CH3CHOH adsorbed on Mo(110) precovered with 1.7 C6H6 per nm² (1.75 nm² cell) was studied in rev-vdW-DF2, where its O-H bond length within the adsorbate equals 0.98 Å.